Formula, Symmetry, System, Theory, Remark, Result
hexagonal gallium nitride, -, "As-for-N substitution next to a Ca-for-Ga substitution, charge 0, spin 1/2, about C3v symmetry, nucleus: Ga with 4 N at 1.94 to 1.95 Å, 4.52 Å from the atom with the most spin, mean of 6 alike", PBEsol on HSE06 geometries, -, quadrupole coupling eQVzz/h of ⁶⁹Ga 3.19 MHz; net spin on the atom (in its Voronoi cell) 0.002 electrons
monoclinic gallium(III) oxide, -, "Li-for-Ga substitution next to a Zr-for-Ga substitution, charge +1, spin 1, on the Ga site with 4 O at a mean 1.84 Å and the Ga site with 6 O at a mean 2.00 Å, about C1 symmetry, nucleus: Ga with 4 O at 1.81 to 1.89 Å, 3.54 Å from the atom with the most spin", PBEsol on HSE06 geometries, "the sign means little, as η is near 1", quadrupole coupling eQVzz/h of ⁶⁹Ga -20.2 MHz
wurtzite aluminum nitride, P6_3mc, "Ga-for-Al substitution next to an Al monovacancy, charge 0, spin 3/2, about Cs symmetry, nucleus: Ga with 4 N at 1.92 to 1.95 Å, part of the defect, 3.75 Å from the atom with the most spin", r2SCAN on HSE06 geometries, -, quadrupole coupling eQVzz/h of ⁶⁹Ga -7.66 MHz; net spin on the atom (in its Voronoi cell) -0.003 electrons
α-aluminum oxide, R-3c, "Ga-for-Al substitution next to a Hf-for-Al substitution, charge 0, spin 1/2, about C3 symmetry, nucleus: Ga with 3 O at 1.87 Å, part of the defect and with the most spin", HSE06, this charge is never the stable one, quadrupole coupling eQVzz/h of ⁶⁹Ga -4.19 MHz; field-gradient asymmetry η 0.00; net spin on the atom (in its Voronoi cell) 0.332 electrons; net s spin on the atom (in its PAW sphere) 0.188 electrons; net p spin on the atom (in its PAW sphere) 0.114 electrons; net d spin on the atom (in its PAW sphere) 0.012 electrons
InGaZnO4, P2/m, "Mg on Zn's site next to W on In's site, Ga and Zn ordered in rows, charge +2, spin 1/2, on the In site with 6 O at a mean 2.19 Å, about C1 symmetry, nucleus: Ga with 5 O at 1.85 to 2.11 Å, 3.63 Å from the atom with the most spin", r2SCAN on HSE06 geometries, sensitive to the k-mesh, quadrupole coupling eQVzz/h of ⁶⁹Ga 20.9 MHz; net spin on the atom (in its Voronoi cell) 0.003 electrons
c-indium(III) oxide, -, "Ga-for-In substitution next to a Zn-for-In substitution, charge 0, spin 1/2, on the In site with 6 O at a mean 2.18 Å and the In site with 6 O at a mean 2.19 Å, about C1 symmetry, nucleus: Ga with 6 O at 1.97 to 2.12 Å, part of the defect, 2.12 Å from the atom with the most spin", r2SCAN on HSE06 geometries, "a lower, rearranged state exists", quadrupole coupling eQVzz/h of ⁶⁹Ga 14.5 MHz; net spin on the atom (in its Voronoi cell) -0.008 electrons
monoclinic zirconium dioxide, -, "C-for-O substitution next to a Ga-for-Zr substitution, charge 0, spin 1/2, on the O site with 3 Zr at a mean 2.09 Å, about C1 symmetry, nucleus: Ga with 3 O at 1.86 to 1.99 Å and 1 C at 1.92 Å, part of the defect, 1.92 Å from the atom with the most spin", DD-PBE0 on HSE06 geometries, this charge is never the stable one, quadrupole coupling eQVzz/h of ⁶⁹Ga -55.6 MHz; net spin on the atom (in its Voronoi cell) 0.006 electrons